## hexagonal zirconium monoxide (No. 189)
r2SCAN meta-GGA results
calculated bandgap: 0.00 eV

## In4Se3 (tetraindium triselenide) (No. 58)
HSE06 hybrid DFT results
calculated bandgap: 0.60 eV
experiment: band gap = 0.65 eV

## BaLaGaO4 (No. 19)
HSE06 hybrid DFT results
calculated bandgap: 5.70 eV

## VBO4 (No. 82)
GW (G0W0@r²SCAN) results
calculated bandgap: 5.30 eV